DFT results

We ran HSE06 on r²SCAN+rVV10 geometries on Hf0.5Zr0.5O2 + 6.25 at.% Sm (cation basis), orthorhombic Pbca, antipolar, with 1.56% of O sites empty to balance the dopant charge (fully relaxed, single Hf15Zr15Sm2O63 SQS) (remark: not checked against measurements; 4f levels left out) and found that its theoretical band gap Eg (counting any defect levels) is 5.0 eV.
We ran GGA-PBEsol on zirconium-doped zinc blende GaN, 6.25% of cation sites, with vacancy compensation on 2.08% of cation sites (fully relaxed, single Ga44Zr3N48 SQS) (remark: the same calculation in HSE06 missed its lab check) and found that its theoretical band gap Eg (counting any defect levels) is 1.1 eV.
When non-polar orthorhombic (Pbcn) HfO2 with Y on 6.25% of the cation sites and compensating vacancies on 1.56% of the O sites (stress-free, one quasi-random Hf30Y2O63 cell) is calculated with r²SCAN+rVV10 (remark: not checked against measurements), the theoretical band gap Eg (counting any defect levels) is 3.9 eV.
We ran HSE06 on r²SCAN+rVV10 geometries on the polar Pca2₁ phase of Hf0.5Zr0.5O2 with 3.12 cat.% Be and compensating vacancies on 1.56% of O sites (zero external stress, one special quasi-random Zr16Hf15BeO63 cell, domain-wall-free switching with interchange of the spacer and polar layers) (remark: another path to the same state is lower) and found that its theoretical band gap Eg (at the transition state) is 5.6 eV.
We ran HSE06 on r²SCAN+rVV10 geometries on wurtzite AlN with Sr on 4.17% of the cation sites and Sn on 4.17% of the cation sites (stress-free, one quasi-random Al44Sr2Sn2N48 cell, lowest unconstrained path found for polarization reversal in 48 formula units) and found that its theoretical band gap Eg (at the transition state) is 3.7 eV.
We ran rev-vdW-DF2 with spin-orbit coupling on a 5-layer stack of BN in Ab Bc Cb Bc Ab stacking (stacking notation starts at the bottom, capitals mark anions) (remark: not checked against measurements) and found that its theoretical band gap Eg is 4.1 eV.
We ran HSE06 on r²SCAN+rVV10 geometries on titanium-doped ZrO2 in the polar Pca2_1 phase, Ti on 6.25% of cation sites (biaxially strained (+1%) (001) film, single Zr30Ti2O64 SQS, coherent polarization reversal by exchange of the polar and nonpolar spacer layers) and found that its theoretical band gap Eg (at the transition state) is 4.9 eV.
We ran HSE06 on wurtzite AlN alloyed with Zn and Sn at 12.5% and 12.5% of the cation sites, respectively (fully relaxed, single Al36Zn6Sn6N48 SQS) (remark: this method missed its lab check) and found that its theoretical band gap Eg (counting any defect levels) is 2.7 eV.